Calculated properties

| crystal | space group | system | method | result |
|---|---|---|---|---|
| KBa<sub>2</sub>BrO<sub>6</sub> | No. 225 | - | HSE06 | calculated band gap 3.56 eV |
| LiNiB | No. 180 | - | r²SCAN | volume 9.7 Å³ per atom |
| Sr<sub>2</sub>C<sub>2</sub>S | No. 129 | start: HSE06 | G₀W₀@HSE06 | least direct gap by G0W0 from HSE06 4.89 eV; excess of the least direct gap over the band gap by G0W0 from HSE06 0.73 eV |
| CsTlF<sub>3</sub> | No. 148 | - | HSE06 | calculated band gap 3.47 eV |
| Zr<sub>3</sub>NiC<sub>4</sub> | No. 71 | - | r²SCAN | volume 11.6 Å³ per atom |
| SrNi<sub>2</sub>O<sub>5</sub> | No. 15 | - | r²SCAN | density 4.94 g/cm³; energy above competing phases 30 meV/atom; cohesive energy 4.70 eV/atom |
| Mg<sub>2</sub>Cd<sub>2</sub>SeS<sub>3</sub> | No. 26 | - | r2SCAN+rVV10 | formation energy -1.19 eV per atom |
| KMnFeAs<sub>2</sub> | No. 131 | - | r²SCAN | largest atomic moment 3.58 μB; magnetisation 0.00 T; size of the spin polarisation at Fermi level 0.0 %; lead of parallel spins over the best other order -375.4 meV per magnetic atom |